{"formula": "GaAuYHg", "sg": "F-43m, No. 216", "case": "at the lattice parameters of MgYAuGa", "xc": "HSE06", "remark": "doubtful", "average electron speed at the Fermi level [10⁵ m/s]": 9.655}
{"formula": "D03 AlCu3", "xc": "r2SCAN", "electronic DOS in a window of about ±0.2 eV centered on the Fermi energy [states/eV per atom]": 0.255, "average electron speed at the Fermi level [10⁵ m/s]": 12.23}
{"formula": "GaKO2", "sg": "P6_3/mmc, No. 194", "case": "at the lattice parameters of KScO2", "xc": "LDA", "static εr": 16.6}
{"formula": "stannite-type ZnCu2SiTe4", "case": "external pressure of 6 GPa", "xc": "GW (G₀W₀@HSE06)", "calculated band gap Eg [eV]": 1.26, "experiment": "ZnCu2SiTe4 (stannite, I-42m) at ambient pressure: band gap 1.47 eV (300 K, direct)"}
{"formula": "Ti2Te", "sg": "I4/mmm", "xc": "PET-OMat-S (machine-learned potential)", "volume per atom [Å^3/atom]": 18.4}
{"formula": "SnHgNa2Se2S2", "sg": "C2, No. 5", "xc": "PBEsol", "formation energy per atom [eV atom⁻¹]": -0.64}
{"formula": "CdHgSTe", "sg": "Cm", "xc": "HSE06", "electron effective mass [m_e]": 0.07}
{"formula": "CSi5", "sg": "Imm2, No. 44", "xc": "HSE06", "remark": "doubtful", "calculated min. direct gap [eV]": 0.401}
{"formula": "Ti2N2O", "sg": "I4/mmm, No. 139", "xc": "M06-2X", "calculated band gap Eg [eV]": 4.71}
{"formula": "AlGaIn2Se4", "sg": "C2, No. 5", "xc": "HISS", "calculated min. direct gap [eV]": 2.450}
{"formula": "SnZnCuRu", "sg": "F-43m, No. 216", "xc": "WC", "calculated band gap Eg [eV]": 0.00}
{"formula": "Na2YInO4", "sg": "P2/m", "case": "on the lattice of Na2YBiO4", "xc": "r2SCANh", "calculated band gap Eg [eV]": 3.43}